Si$_2$Cl$_6$* dissociation to 2 SiCl$_3$* on CoSi$_2$(111) (Si-terminated) with a preadsorbed CH$_2$CHCH$_2$ coverage of 5.4 nm⁻², 1.12 nm² cell by RPBE//rev-vdW-DF2 (remark: the surface itself rearranges; no saddle, and the path may rise further; the reactant is unbound in this method, so this means little) → barrier along the proposed path, relative to the adsorbed reactant 2.54 eV
reaction H2O2* → 2 OH* on Ir(111) precovered with 1.9 (MeCp) per nm², 1.61 nm² cell by rev-vdW-DF2 (remark: this method missed its lab check on clean surfaces' barriers; no saddle was found on the path) → barrier along the proposed path, relative to the adsorbed reactant 0.00 eV, proposed-path E$_{max}$ relative to infinitely separated product adsorbates 2.52 eV
the reaction Al(CH3)F2* → AlF2* + CH3* on Mo(110) by rev-vdW-DF2 (remark: this method missed its lab check; no saddle, as the path falls straight to the products) → barrier along the proposed path, relative to the adsorbed reactant 0.18 eV
the reaction Al(CH3CH(CH2)CH3)(Cp)* → Al(CH3CH(CH2)CH3)* + (Cp)* on Al-terminated NiAl(100) by optB88-vdW//rev-vdW-DF2 (remark: the same calculation in rev-vdW-DF2 missed its lab check; an adsorbate's ring lies on the surface, and has nearly left its metal; no saddle, as the path falls straight to the products) → barrier along the proposed path, relative to the adsorbed reactant 0.34 eV
HCl* → Cl* + H* on Si-terminated Mo$_3$Si(110) with 11.8 N/nm² precoverage, 1.35 nm² cell by optB88-vdW//rev-vdW-DF2 (remark: the same calculation in rev-vdW-DF2 missed its lab check on clean surfaces' barriers; the surface itself rearranges; the layer rearranges into a lower form than its reference; an adsorbed state may be short-lived; the layer has a lower arrangement that the search missed; counts from the reactant's rearranged layer; the top may be too high, as its layer is in a higher form than the reactant's; may include a further rebuilding of the surface; the barrier may be far too high, as the top wasn't joined to the reactant; no saddle, as the path falls straight to the products) → barrier along the proposed path, relative to the adsorbed reactant 0.53 eV
breakdown of Zn(C$_2$H$_5$)$_2$ already adsorbed on nickel (111) into Zn(C$_2$H$_5$)* and C$_2$H$_5$* by optB88-vdW//rev-vdW-DF2 (remark: the same calculation in rev-vdW-DF2 missed its lab check; it probably has a faster way to split; no saddle, as the path falls straight to the products) → barrier along the proposed path, relative to the adsorbed reactant 0.06 eV, apparent barrier along the proposed path, referenced to the gas-phase reactant -1.13 eV
dissociation of WO$_2$* into WO* and O* on the Si-terminated (112) surface of tetragonal WSi$_2$ precovered with 12.1 O atoms/nm², 1.24 nm² cell by RPBE//rev-vdW-DF2 (remark: the surface itself rearranges; the layer rearranges into a higher form than its reference, and a lower one may exist; an adsorbed state may be short-lived; may include a further rebuilding of the surface; no saddle, and the path may rise further) → barrier along the proposed path, relative to the adsorbed reactant 2.07 eV